Simulation summary

## hexagonal hafnium ruthenium aluminum germanide Hf₃RuAl₃Ge₂ (space group P6̄2m, #189)
DFT (r2SCAN) results
colour CIELAB (L*): 77
colour CIELAB (a*): 4
colour CIELAB (b*): 2
colour CIELAB (C*): 4

## rhombohedral gallium zirconium selenide GaZr₄Se₈ (space group R3̄m, #166)
r2SCAN+rVV10 results
colour CIELAB (L*): 71
colour CIELAB (a*): -10
colour CIELAB (b*): 9
colour CIELAB (C*): 13

## Mg2Ag5Sn2 (space group Amm2)
DFT (r2SCAN) results
colour CIELAB (L*): 87
colour CIELAB (a*): 0.00
colour CIELAB (b*): -2
colour CIELAB (C*): 2

## Zr4CoAu (space group P4/mcc)
DFT (r2SCAN) results
colour CIELAB (L*): 80
colour CIELAB (a*): 1
colour CIELAB (b*): 3
colour CIELAB (C*): 3

## orthorhombic intermetallic SrPtCu (space group Imma, #74)
DFT (r2SCAN) results
colour CIELAB (L*): 79
colour CIELAB (a*): 2
colour CIELAB (b*): 4
colour CIELAB (C*): 4

## rhombohedral actinium nickel bromide Ac₂Ni₂Br (space group R3̄m, #166)
r2SCAN+rVV10 results
colour CIELAB (L*): 72
colour CIELAB (a*): 0.00
colour CIELAB (b*): 5
colour CIELAB (C*): 5

## monoclinic lanthanum zirconium niobium nitride LaZrNbN₃ (space group P2₁/m, #11)
DFT (r2SCAN) results
colour CIELAB (L*): 65
colour CIELAB (a*): 1
colour CIELAB (b*): -3
colour CIELAB (C*): 3

## Sc2ZrCu (space group P4/mmm)
DFT (r2SCAN) results
colour CIELAB (L*): 79
colour CIELAB (a*): -3
colour CIELAB (b*): 3
colour CIELAB (C*): 4

## cubic titanium gallium carbide Ti₆Ga₂C (space group Fm3̄m, #225)
DFT (r2SCAN) results
colour CIELAB (L*): 76
colour CIELAB (a*): 4
colour CIELAB (b*): -5
colour CIELAB (C*): 7

## monoclinic intermetallic La₇Rh₅ (space group C2/m, #12)
DFT (r2SCAN) results
colour CIELAB (L*): 77
colour CIELAB (a*): -1
colour CIELAB (b*): 2
colour CIELAB (C*): 2

## orthorhombic intermetallic SrRhPt (space group Imma, #74)
DFT (r2SCAN) results
colour CIELAB (L*): 84
colour CIELAB (a*): -2
colour CIELAB (b*): 9
colour CIELAB (C*): 10

## orthorhombic intermetallic Pt₄Cu₅Ag (space group Pmmm, #47)
DFT (r2SCAN) results
colour CIELAB (L*): 82
colour CIELAB (a*): 0.00
colour CIELAB (b*): 5
colour CIELAB (C*): 5

## TiPt3Al2 (space group P-3m1)
DFT (r2SCAN) results
colour CIELAB (L*): 77
colour CIELAB (a*): 1
colour CIELAB (b*): 11
colour CIELAB (C*): 11

## hexagonal intermetallic Ta₄Rh₃ (space group P6/mmm, #191)
DFT (r2SCAN) results
colour CIELAB (L*): 83
colour CIELAB (a*): 0.00
colour CIELAB (b*): 1
colour CIELAB (C*): 1

## cubic intermetallic YAgZn₄ (space group F4̄3m, #216)
DFT (r2SCAN) results
colour CIELAB (L*): 86
colour CIELAB (a*): -3
colour CIELAB (b*): 8
colour CIELAB (C*): 9

## Ca4RhAg (space group P4/mmm)
DFT (r2SCAN) results
colour CIELAB (L*): 82
colour CIELAB (a*): 6
colour CIELAB (b*): 5
colour CIELAB (C*): 8